Relaxed structures from a DFT study of interstitial H near the interface of Al2SiO5 on GaN(0001)

They can include metastable forms and reference structures, such as a clean host or a free molecule. Learned potentials proposed many of the starting structures, and made any amorphous part.

A periodic cell (Al30Ga75H5N75O76Si15, charge +1), relaxed in r2SCAN:
276
Lattice="11.4785 0 0 -0.4415 11.47 0 0.5053 -0.5656 23.5528" pbc="T T T"
N 3.618 0.888 0.012
N 7.245 8.52 0.01
N 1.022 10.089 0.034
N 0.507 1.615 0.057
N 2.725 3.915 0.119
N 8.112 5.494 0.075
N 10.305 7.801 0.053
N 9.402 10.814 0.063
Ga 8.48 0.66 0.493
Ga 5.429 1.441 0.453
Ga 7.62 3.684 0.572
Ga 4.544 4.461 0.58
Ga 9.902 5.963 0.618
Ga 6.716 6.757 0.626
Ga 3.647 7.48 0.563
Ga 5.893 9.782 0.56
Ga 2.834 10.527 0.611
Ga 2.272 2.143 0.703
Ga 10.75 2.953 0.695
Ga 1.447 5.262 0.651
Ga 0.603 8.29 0.666
Ga 8.941 9.024 0.701
Ga -0.314 11.332 0.713
N 5.423 1.415 2.449
N 8.49 0.652 2.474
N 7.624 3.709 2.529
N 3.636 7.532 2.543
N 5.872 9.848 2.52
N 2.316 2.159 2.622
N 10.724 2.95 2.623
N 4.537 4.465 2.55
N 1.449 5.268 2.594
N 9.849 6.009 2.571
N 6.742 6.774 2.581
N 0.579 8.308 2.595
N 8.96 9.066 2.62
N 2.778 10.592 2.559
N -0.328 11.348 2.63
Ga 6.735 0.158 3.164
Ga 3.676 0.9 3.196
Ga 8.935 2.432 3.178
Ga 5.857 3.194 3.162
Ga 2.775 3.968 3.197
Ga 11.165 4.744 3.233
Ga 8.068 5.497 3.189
Ga 4.967 6.256 3.178
Ga 1.901 7.039 3.243
Ga 10.288 7.792 3.231
Ga 7.175 8.561 3.205
Ga 4.104 9.315 3.179
Ga 1.021 10.091 3.242
Ga 9.367 10.863 3.22
Ga 0.556 1.664 3.266
N 6.736 0.172 5.127
N 8.94 2.449 5.135
N 5.85 3.216 5.122
N 8.063 5.514 5.145
N 4.96 6.279 5.135
N 4.088 9.344 5.142
N 3.651 0.922 5.154
N 0.555 1.681 5.206
N 2.758 3.979 5.155
N 11.158 4.751 5.174
N 1.882 7.056 5.185
N 10.279 7.822 5.178
N 7.171 8.584 5.157
N 1.003 10.114 5.187
N 9.378 10.878 5.168
Ga 11.584 -0.101 5.837
Ga 8.497 0.677 5.797
Ga 5.411 1.444 5.78
Ga 2.328 2.2 5.811
Ga 10.701 2.965 5.792
Ga 7.614 3.725 5.766
Ga 4.526 4.498 5.769
Ga 1.449 5.264 5.798
Ga 9.83 6.032 5.781
Ga 6.723 6.792 5.767
Ga 3.658 7.563 5.795
Ga 0.566 8.337 5.826
Ga 8.937 9.092 5.8
Ga 5.845 9.861 5.79
Ga 2.77 10.613 5.819
N 5.393 1.467 7.729
N 10.702 2.981 7.744
N 7.609 3.738 7.723
N 4.511 4.517 7.724
N 1.444 5.287 7.746
N 9.836 6.051 7.724
N 6.712 6.809 7.719
N 3.652 7.58 7.743
N 5.834 9.882 7.747
N 11.568 -0.087 7.805
N 8.504 0.693 7.75
N 2.31 2.213 7.781
N 0.57 8.373 7.78
N 8.935 9.106 7.756
N 2.752 10.629 7.787
Ga 11.155 4.769 8.347
Ga 8.055 5.542 8.303
Ga 6.725 0.208 8.358
Ga 3.648 0.939 8.407
Ga 0.53 1.706 8.398
Ga 8.941 2.479 8.38
Ga 5.83 3.254 8.359
Ga 2.759 4.013 8.385
Ga 4.95 6.292 8.386
Ga 1.893 7.078 8.38
Ga 10.279 7.839 8.366
Ga 7.159 8.593 8.364
Ga 4.077 9.348 8.424
Ga 9.352 10.878 8.441
Ga 0.994 10.153 8.471
N 8.068 5.57 10.231
N 6.717 0.256 10.289
N 8.948 2.51 10.348
N 5.813 3.284 10.309
N 11.161 4.779 10.298
N 4.935 6.286 10.346
N 1.891 7.097 10.316
N 10.309 7.844 10.309
N 7.141 8.596 10.309
N 3.638 0.957 10.375
N 0.505 1.718 10.372
N 2.737 4.031 10.361
N 4.068 9.345 10.384
N 9.308 10.883 10.431
N 0.976 10.206 10.495
Ga 7.595 3.815 10.848
Ga 9.826 6.067 10.834
Ga 2.287 2.234 10.896
Ga 1.427 5.337 10.921
Ga 6.713 6.803 10.877
Ga 0.581 8.361 10.945
Ga 5.846 9.914 10.908
Ga 8.441 0.743 10.998
Ga 5.401 1.491 10.952
Ga 10.699 3.034 10.97
Ga 4.501 4.534 11.014
Ga 8.908 9.041 11.021
Ga 11.483 -0.031 11.069
Ga 3.645 7.564 11.078
Ga 2.81 10.643 11.098
H 9.007 8.674 12.5
O 5.959 10.378 12.627
O 7.551 3.866 12.697
O 9.77 5.722 12.684
O 6.811 6.433 12.668
O 5.441 1.861 12.82
O 2.235 2.137 12.776
O 1.14 5.574 12.802
O 0.966 8.302 12.792
O 11.078 0.435 12.936
O 8.344 1.129 12.886
O 11.109 3.218 12.884
O 4.163 4.201 12.907
O 3.546 7.183 12.863
O 3.274 10.686 12.882
Al 7.099 2.313 13.436
Al 11.136 4.902 13.445
Al 0.604 1.847 13.534
Al 8.173 5.473 13.477
Al 3.871 2.357 13.601
Al 2.06 6.846 13.683
Al 9.504 0.211 13.934
O 8.107 10.139 14.021
Si 6.425 10.112 14.107
Si 0.506 8.973 14.212
Al 6.346 7.098 14.26
Si 4.239 4.866 14.409
O 1.263 10.407 14.403
Si 2.828 10.953 14.378
O 10.445 9.054 14.484
O 8.122 7.088 14.593
O 5.916 8.685 14.644
O 3.446 1.062 14.759
O 8.704 4.514 14.853
O 2.847 5.619 14.926
O 5.493 5.708 14.856
Al 8.797 8.692 14.872
O 7.037 2.459 15.113
O 1.075 7.674 15.098
O 6.466 -0.281 15.209
O 0.76 1.814 15.235
O 4.052 3.391 15.191
O 11.194 5.279 15.229
O 9.809 0.694 15.554
O 3.478 10.296 15.772
Si 9.76 4.756 15.967
Al 0.814 0.598 16.43
Al 11.473 6.832 16.449
O 8.528 9.239 16.453
Al 3.49 2.162 16.558
Si 6.519 2.375 16.587
O 10.12 3.329 16.704
Al 2.554 5.197 16.653
Al 5.107 11.033 16.658
O 5.201 1.382 16.775
O 0.599 10.376 16.796
O 1.901 3.57 16.869
O 9.668 6.092 16.911
Al 9.437 1.456 17.048
O 2.467 0.826 17.192
O 6.172 3.78 17.259
O 1.42 6.31 17.35
Al 2.524 10.549 17.321
O 7.683 1.607 17.507
Al 0.298 3.131 17.456
O 3.858 6.141 17.539
O 10.981 8.097 17.541
O 11.28 1.325 17.803
O 6.712 6.593 17.769
Si 8.095 9.652 17.902
O 6.453 10.038 17.862
Si 0.309 9.345 18.032
Al 8.444 6.636 18.249
O 1.96 8.984 18.166
O 4.088 10.662 18.16
O 9.299 -0.333 18.304
O 3.851 3.052 18.265
Si 5.256 6.553 18.393
Al 2.57 7.298 18.439
H 3.032 3.162 18.754
Al 5.383 3.774 18.797
O 8.375 8.345 18.839
O 11.422 4.021 18.913
O 4.602 7.99 18.911
Al 5.197 9.682 19.076
Al 10.716 0.166 19.246
O 9.316 2.433 19.163
O 8.928 5.181 19.21
O 11.26 10.235 19.235
Al 7.697 1.689 19.422
Si 9.91 3.963 19.507
O 5.231 5.376 19.554
O 6.347 2.716 19.731
O 2.102 6.871 19.999
O 7.283 0.159 20.138
O 10.743 0.879 20.926
O 5.42 9.832 20.871
O 10.299 3.696 21.14
O 1.815 -0.422 21.299
O 7.909 2.183 21.342
O 1.519 2.51 21.308
O 2.357 4.683 21.321
O 9.425 7.182 21.279
O 6.324 7.429 21.258
O 2.962 8.991 21.344
O 8.085 9.702 21.337
O 4.715 2.865 21.383
O 0.264 8.594 21.433
Si 6.811 10.66 21.409
Si 6.403 2.989 21.517
O 6.817 4.547 21.491
Al 5.641 5.812 21.518
O 0.369 5.988 21.485
Si 2.399 6.317 21.48
O 4.042 6.648 21.517
Al 0.543 4.178 21.61
Al 4.612 8.378 21.647
Al 0.906 0.941 21.749
Al 9.594 2.111 21.669
Al 7.94 7.998 21.652
Al 3.115 3.196 21.835
Si 1.55 9.54 21.813
Si 10.905 7.26 21.851
H 4.036 0.297 22.546
H 8.544 4.946 22.607
H 9.905 10.172 22.596
N 7.194 -0.43 23.196
N 6.378 2.65 23.391
N 2.332 6.483 23.384
N 9.534 1.881 23.512
N 11.722 4.117 23.521
N 5.483 5.668 23.528
N 4.654 8.704 23.522

A periodic cell (Al30Ga75H5N75O76Si15, charge +1), relaxed in r2SCAN:
276
Lattice="11.4785 0 0 -0.4415 11.47 0 0.5053 -0.5656 23.5528" pbc="T T T"
N 3.599 0.887 0.018
N 0.483 1.621 0.047
N 10.287 7.801 0.042
N 7.242 8.568 0.024
N 0.998 10.098 0.025
N 2.711 3.926 0.079
N 8.089 5.512 0.051
N 9.387 10.834 0.066
Ga 8.464 0.678 0.506
Ga 5.396 1.461 0.479
Ga 3.641 7.488 0.537
Ga 7.581 3.705 0.551
Ga 4.53 4.472 0.56
Ga 1.426 5.26 0.62
Ga 9.882 5.97 0.604
Ga 6.703 6.789 0.609
Ga 0.587 8.294 0.645
Ga 5.853 9.789 0.559
Ga 2.821 10.518 0.586
Ga 2.257 2.155 0.683
Ga 10.715 2.959 0.666
Ga 8.942 9.04 0.707
Ga -0.324 11.34 0.713
N 8.477 0.663 2.479
N 5.405 1.425 2.464
N 7.606 3.719 2.512
N 4.522 4.472 2.535
N 3.622 7.536 2.529
N 5.853 9.858 2.521
N 2.763 10.595 2.547
N 2.3 2.168 2.607
N 10.702 2.955 2.6
N 1.432 5.272 2.57
N 9.833 6.014 2.559
N 6.731 6.787 2.569
N 0.567 8.31 2.579
N 8.953 9.076 2.626
N -0.339 11.355 2.629
Ga 6.719 0.165 3.165
Ga 3.654 0.903 3.189
Ga 8.917 2.446 3.173
Ga 5.84 3.206 3.159
Ga 2.76 3.976 3.183
Ga 11.15 4.747 3.215
Ga 8.052 5.507 3.177
Ga 4.954 6.264 3.163
Ga 1.889 7.041 3.227
Ga 10.279 7.795 3.224
Ga 7.162 8.572 3.199
Ga 4.085 9.318 3.172
Ga 1.01 10.093 3.232
Ga 9.357 10.873 3.222
Ga 0.54 1.675 3.253
N 6.724 0.175 5.129
N 8.929 2.456 5.131
N 5.839 3.223 5.119
N 2.748 3.983 5.145
N 8.053 5.519 5.136
N 4.951 6.285 5.125
N 4.077 9.347 5.138
N 3.638 0.925 5.151
N 0.544 1.687 5.197
N 11.149 4.753 5.16
N 1.873 7.058 5.175
N 10.272 7.824 5.173
N 7.16 8.591 5.154
N 0.994 10.116 5.182
N 9.369 10.885 5.169
Ga 11.578 -0.096 5.83
Ga 8.486 0.683 5.793
Ga 5.398 1.448 5.776
Ga 2.317 2.204 5.805
Ga 10.693 2.971 5.786
Ga 7.603 3.732 5.761
Ga 4.515 4.506 5.763
Ga 1.438 5.268 5.788
Ga 9.822 6.033 5.772
Ga 6.712 6.797 5.76
Ga 3.648 7.567 5.791
Ga 0.56 8.339 5.823
Ga 8.928 9.095 5.792
Ga 5.831 9.863 5.79
Ga 2.761 10.615 5.817
N 8.496 0.695 7.749
N 5.385 1.468 7.728
N 10.699 2.983 7.743
N 7.604 3.741 7.718
N 4.505 4.522 7.72
N 1.438 5.288 7.739
N 9.833 6.05 7.718
N 6.706 6.811 7.714
N 3.646 7.584 7.744
N 8.93 9.107 7.749
N 11.567 -0.085 7.801
N 2.304 2.213 7.778
N 0.568 8.373 7.781
N 5.822 9.882 7.753
N 2.748 10.63 7.788
Ga 11.154 4.771 8.349
Ga 8.051 5.546 8.297
Ga 6.717 0.208 8.357
Ga 3.642 0.939 8.408
Ga 0.526 1.706 8.398
Ga 8.936 2.482 8.372
Ga 5.823 3.256 8.351
Ga 2.752 4.015 8.38
Ga 4.944 6.298 8.386
Ga 1.89 7.075 8.382
Ga 10.274 7.838 8.358
Ga 7.155 8.595 8.359
Ga 4.064 9.349 8.442
Ga 9.35 10.879 8.428
Ga 0.993 10.154 8.474
N 8.069 5.571 10.227
N 6.714 0.251 10.294
N 8.947 2.511 10.344
N 5.811 3.283 10.302
N 11.168 4.778 10.306
N 4.934 6.294 10.348
N 1.893 7.089 10.32
N 10.302 7.841 10.301
N 7.144 8.6 10.305
N 3.637 0.953 10.381
N 0.504 1.712 10.38
N 2.735 4.028 10.352
N 4.054 9.347 10.416
N 9.31 10.884 10.42
N 0.981 10.206 10.503
Ga 7.591 3.818 10.837
Ga 9.828 6.064 10.833
Ga 5.398 1.493 10.946
Ga 2.289 2.236 10.892
Ga 1.437 5.333 10.94
Ga 6.715 6.807 10.873
Ga 0.577 8.355 10.938
Ga 5.845 9.907 10.91
Ga 8.445 0.741 10.976
Ga 10.698 3.032 10.968
Ga 4.5 4.538 11.008
Ga 8.91 9.042 11.013
Ga 11.482 -0.041 11.064
Ga 3.636 7.555 11.107
Ga 2.808 10.652 11.145
H 9.037 8.725 12.504
O 5.944 10.334 12.639
O 7.547 3.867 12.688
O 9.793 5.709 12.685
O 6.857 6.474 12.665
O 5.444 1.844 12.825
O 2.241 2.122 12.779
O 1.193 5.516 12.842
O 0.939 8.274 12.758
O 8.357 1.115 12.875
O 11.111 3.192 12.891
O 4.163 4.232 12.868
O 3.559 7.171 12.897
O 11.065 0.41 12.962
O 3.241 10.811 12.95
Al 7.106 2.308 13.414
Al 11.154 4.879 13.448
Al 0.617 1.827 13.528
Al 8.185 5.476 13.473
Al 3.871 2.308 13.608
Al 2.158 6.702 13.794
Al 9.476 0.181 13.92
Si 6.397 10.092 14.127
O 8.089 10.129 14.054
Si 0.531 8.885 14.191
Al 6.384 7.098 14.278
Si 4.322 4.842 14.393
O 10.482 9.084 14.51
O 1.275 10.31 14.463
Si 2.781 10.991 14.465
O 8.158 7.098 14.603
O 5.913 8.669 14.685
O 8.691 4.524 14.85
O 5.608 5.65 14.818
O 3.322 1.107 14.871
Al 8.836 8.686 14.883
O 7.208 2.333 15.093
O 4.212 3.337 15.081
O 2.985 5.565 15.056
O 1.099 7.571 15.067
O 6.422 -0.274 15.192
O 0.709 1.656 15.234
O 11.199 5.204 15.23
O 9.865 0.519 15.653
O 3.475 10.395 15.869
Si 9.754 4.707 15.967
Al 11.603 0.351 16.15
Al 0.09 6.694 16.44
Al 3.51 2.367 16.546
Si 6.6 2.378 16.537
O 8.652 9.265 16.465
O 10.091 3.225 16.622
Al 5.598 -0.367 16.702
O 1.88 3.451 16.67
O 5.215 1.5 16.767
Al 2.825 5.02 16.91
O 9.72 6.044 16.927
O 0.712 10.58 16.883
Al 9.38 1.47 17.189
O 6.589 3.822 17.2
Al 0.337 2.984 17.324
O 1.49 6.139 17.376
O 11.143 8.103 17.389
Al 2.599 10.636 17.434
O 7.611 1.432 17.48
O 3.906 6.559 17.648
O 2.771 1.016 17.679
O 3.971 3.812 17.718
O 6.728 6.688 17.74
O 11.214 1.231 17.769
O 6.504 10.05 17.799
Si 8.122 9.634 17.894
Si 0.367 9.373 17.975
Al 8.452 6.621 18.232
O 2.005 9.028 18.167
O 4.185 10.762 18.244
O 9.279 -0.354 18.359
Al 2.432 7.28 18.422
H 3.151 1.224 18.544
Si 5.326 6.825 18.506
Al 5.518 4.009 18.562
O 11.383 3.897 18.777
O 8.438 8.336 18.826
O 9.201 2.402 19.045
O 8.925 5.154 19.187
Al 5.403 9.975 19.231
O 11.22 10.141 19.209
Al 10.721 0.098 19.256
O 4.935 8.226 19.252
Al 7.54 1.664 19.361
Si 9.892 3.906 19.412
O 5.351 5.511 19.533
O 6.211 2.772 19.617
O 7.034 0.075 20.02
O 2.068 6.904 20.023
O 10.698 0.855 20.903
O 10.259 3.623 21.049
O 5.346 9.943 21.08
O 7.802 2.052 21.232
O 1.761 -0.431 21.268
O 1.47 2.505 21.291
O 2.331 4.681 21.303
O 9.383 7.236 21.278
O 6.35 7.446 21.326
O 8.035 9.799 21.309
O 4.646 2.607 21.392
O 0.259 5.946 21.433
O 0.239 8.582 21.433
O 2.927 8.973 21.351
Si 6.291 2.923 21.463
O 6.733 4.466 21.474
Al 5.669 5.826 21.486
Si 2.426 6.312 21.475
O 4.054 6.625 21.492
Al 4.606 8.373 21.546
Si 6.746 10.734 21.475
Al 9.515 2.078 21.621
Al 0.497 4.167 21.583
Al 0.866 0.938 21.744
Al 7.931 8.082 21.67
Al 3.083 3.171 21.788
Si 10.87 7.25 21.834
Si 1.521 9.533 21.803
H 4.051 0.32 22.55
H 8.535 4.967 22.582
H 9.895 10.194 22.599
N 7.189 -0.379 23.236
N 6.352 2.644 23.37
N 2.312 6.482 23.354
N 9.488 1.897 23.467
N 11.69 4.118 23.496
N 5.482 5.675 23.515
N 4.632 8.693 23.495

A periodic cell (Al30Ga75H5N75O76Si15, net moment 1 μB), relaxed in r2SCAN:
276
Lattice="11.4785 0 0 -0.4415 11.47 0 0.5053 -0.5656 23.5528" pbc="T T T"
N 3.586 0.92 0.033
N 7.237 8.602 0.043
N 0.997 10.133 0.043
N 0.465 1.658 0.071
N 2.694 3.961 0.093
N 8.073 5.551 0.082
N 10.283 7.846 0.069
N 9.382 10.868 0.08
Ga 8.458 0.722 0.5
Ga 5.384 1.49 0.5
Ga 3.638 7.529 0.54
Ga 7.57 3.73 0.551
Ga 4.507 4.513 0.586
Ga 1.416 5.294 0.636
Ga 9.874 6.003 0.617
Ga 6.694 6.823 0.626
Ga 5.848 9.829 0.564
Ga 2.82 10.55 0.595
Ga 2.243 2.188 0.694
Ga 10.684 3.002 0.652
Ga 0.588 8.328 0.661
Ga 8.934 9.078 0.726
Ga -0.331 11.373 0.725
N 8.473 0.684 2.483
N 5.399 1.441 2.481
N 7.6 3.736 2.518
N 3.619 7.556 2.537
N 5.849 9.876 2.53
N 2.295 2.187 2.618
N 10.691 2.976 2.598
N 4.512 4.494 2.556
N 1.429 5.291 2.587
N 9.828 6.036 2.574
N 6.724 6.806 2.584
N 0.565 8.328 2.594
N 8.949 9.095 2.642
N 2.76 10.613 2.557
N -0.343 11.372 2.641
Ga 6.718 0.182 3.171
Ga 3.647 0.92 3.199
Ga 8.912 2.463 3.177
Ga 5.835 3.224 3.165
Ga 2.753 3.993 3.199
Ga 11.144 4.763 3.219
Ga 8.047 5.522 3.184
Ga 4.948 6.284 3.175
Ga 1.888 7.058 3.237
Ga 10.277 7.812 3.235
Ga 7.158 8.588 3.208
Ga 4.083 9.335 3.179
Ga 1.008 10.11 3.241
Ga 9.352 10.893 3.229
Ga 0.53 1.696 3.253
N 6.725 0.178 5.134
N 8.928 2.459 5.134
N 5.838 3.226 5.125
N 8.053 5.52 5.143
N 4.952 6.286 5.135
N 4.077 9.346 5.145
N 3.636 0.926 5.158
N 0.543 1.69 5.199
N 2.748 3.984 5.157
N 11.148 4.755 5.165
N 1.874 7.058 5.183
N 10.274 7.825 5.182
N 7.162 8.589 5.161
N 0.994 10.116 5.189
N 9.369 10.886 5.175
Ga 11.579 -0.095 5.833
Ga 8.488 0.685 5.796
Ga 5.397 1.45 5.78
Ga 2.316 2.204 5.814
Ga 10.692 2.973 5.791
Ga 7.603 3.732 5.768
Ga 4.516 4.505 5.774
Ga 1.437 5.267 5.798
Ga 9.822 6.032 5.781
Ga 6.713 6.795 5.77
Ga 3.649 7.563 5.799
Ga 0.561 8.337 5.832
Ga 8.93 9.094 5.799
Ga 5.835 9.862 5.791
Ga 2.762 10.614 5.822
N 8.504 0.682 7.747
N 5.388 1.457 7.728
N 10.702 2.972 7.742
N 7.607 3.728 7.723
N 4.509 4.507 7.727
N 1.441 5.27 7.746
N 9.837 6.034 7.724
N 6.711 6.792 7.722
N 3.651 7.558 7.746
N 5.832 9.864 7.746
N 11.573 -0.102 7.799
N 2.311 2.198 7.784
N 0.574 8.352 7.785
N 8.937 9.088 7.753
N 2.754 10.61 7.787
Ga 6.723 0.191 8.346
Ga 8.058 5.529 8.312
Ga 3.648 0.917 8.411
Ga 0.528 1.691 8.397
Ga 8.941 2.469 8.378
Ga 5.829 3.244 8.363
Ga 2.759 4 8.394
Ga 11.158 4.755 8.362
Ga 4.951 6.276 8.403
Ga 1.896 7.053 8.395
Ga 10.28 7.819 8.369
Ga 7.16 8.574 8.364
Ga 4.076 9.322 8.43
Ga 9.354 10.861 8.429
Ga 0.997 10.132 8.476
N 8.082 5.543 10.239
N 6.719 0.221 10.27
N 8.955 2.485 10.34
N 5.822 3.261 10.311
N 11.175 4.75 10.314
N 1.905 7.049 10.329
N 10.315 7.807 10.308
N 7.151 8.562 10.305
N 3.647 0.91 10.382
N 0.509 1.686 10.362
N 2.748 4 10.364
N 4.947 6.255 10.363
N 4.077 9.294 10.384
N 9.316 10.849 10.41
N 0.987 10.165 10.493
Ga 5.412 1.461 10.936
Ga 2.296 2.199 10.885
Ga 7.605 3.79 10.857
Ga 9.838 6.034 10.861
Ga 6.726 6.773 10.896
Ga 5.852 9.877 10.899
Ga 8.446 0.707 10.966
Ga 10.706 3.001 10.982
Ga 4.508 4.503 11.043
Ga 1.44 5.295 10.965
Ga 0.59 8.316 10.951
Ga 8.916 9.011 11.012
Ga 11.493 -0.071 11.051
Ga 3.648 7.518 11.117
Ga 2.824 10.588 11.118
H 9.022 8.642 12.491
O 6.024 10.339 12.608
O 2.247 2.081 12.748
O 7.583 3.827 12.707
O 9.802 5.67 12.708
O 6.854 6.403 12.683
O 8.358 1.079 12.835
O 5.468 1.813 12.797
O 0.974 8.181 12.762
O 11.096 0.367 12.904
O 11.113 3.154 12.888
O 4.17 4.162 12.912
O 1.194 5.452 12.867
O 3.58 7.075 12.897
O 3.318 10.449 12.886
Al 7.123 2.256 13.412
Al 0.626 1.771 13.512
Al 11.149 4.829 13.498
Al 8.204 5.422 13.517
Al 3.879 2.238 13.596
Al 2.16 6.659 13.793
Al 9.516 0.179 13.889
O 8.151 10.089 14.017
Si 6.464 10.076 14.097
Si 0.565 8.826 14.191
Al 6.366 7.042 14.287
Si 4.291 4.767 14.444
O 1.347 10.212 14.446
Si 2.886 10.801 14.383
O 10.505 8.893 14.48
O 8.142 7.031 14.625
O 5.953 8.649 14.631
O 3.486 0.9 14.657
O 5.574 5.597 14.849
O 8.776 4.469 14.89
Al 8.848 8.631 14.856
O 7.129 2.402 15.083
O 4.111 3.25 15.127
O 2.961 5.511 15.097
O 1.168 7.544 15.088
O 6.486 -0.28 15.156
O 0.802 1.711 15.181
O 11.204 5.251 15.272
O 9.734 0.758 15.468
O 3.566 10.273 15.842
Si 9.783 4.747 16.047
Al 0.106 6.756 16.439
O 8.631 9.228 16.428
Al 5.629 -0.387 16.65
Al 1.069 0.835 16.58
Si 6.695 2.439 16.578
Al 3.675 2.375 16.717
O 5.334 1.511 16.839
O 10.128 3.365 16.883
O 1.737 3.542 16.933
O 0.769 10.587 16.886
Al 9.515 1.396 17.006
Al 2.78 5.046 16.958
O 9.704 6.105 16.973
O 6.606 3.892 17.222
O 2.706 0.984 17.286
O 1.47 6.188 17.424
O 11.16 8.156 17.397
Al 2.664 10.637 17.389
O 7.797 1.616 17.531
O 4.001 3.868 17.732
O 3.895 6.605 17.686
O 6.709 6.785 17.723
Al 0.26 3.244 17.777
Si 8.149 9.702 17.838
O 6.533 10.129 17.755
O 11.303 1.383 17.89
Si 0.397 9.425 17.975
O 9.365 -0.287 18.245
Al 8.427 6.737 18.227
O 2.032 9.056 18.192
O 4.215 10.808 18.214
Si 5.322 6.895 18.518
Al 2.421 7.327 18.45
Al 5.552 4.072 18.592
O 8.437 8.443 18.832
H 1.91 2.651 19.028
O 11.291 4.146 19.199
Al 5.444 10.06 19.218
O 11.249 10.189 19.218
Al 10.748 0.138 19.26
O 8.791 5.318 19.287
O 4.964 8.301 19.272
Al 7.539 1.721 19.387
O 9.156 2.553 19.467
O 5.379 5.579 19.544
O 6.191 2.805 19.636
Si 9.731 4.106 19.687
O 7.092 0.07 19.961
O 2.067 6.96 20.052
O 10.676 0.897 20.909
O 5.352 10.015 21.082
O 1.744 -0.371 21.306
O 7.654 1.959 21.348
O 1.398 2.567 21.341
O 10.097 3.823 21.314
O 2.323 4.719 21.305
O 9.391 7.295 21.303
O 6.355 7.487 21.343
O 8.043 9.85 21.345
O 4.601 2.604 21.417
O 2.928 9.043 21.362
Al 9.427 2.14 21.541
Si 6.233 2.923 21.515
O 6.693 4.466 21.498
Al 5.668 5.866 21.503
O 0.288 6.027 21.479
Si 2.416 6.348 21.495
O 4.05 6.673 21.502
Al 4.607 8.43 21.53
O 0.231 8.649 21.457
Si 6.756 10.797 21.479
Al 0.447 4.234 21.573
Al 7.931 8.131 21.693
Al 0.82 0.981 21.77
Al 3.044 3.202 21.802
Si 1.521 9.591 21.82
Si 10.874 7.316 21.866
H 4.042 0.356 22.565
H 8.544 4.998 22.614
H 9.892 10.223 22.614
N 7.178 -0.347 23.255
N 9.465 1.929 23.435
N 6.311 2.687 23.421
N 2.316 6.518 23.373
N 11.69 4.169 23.519
N 5.474 5.711 23.53
N 4.63 8.732 23.496
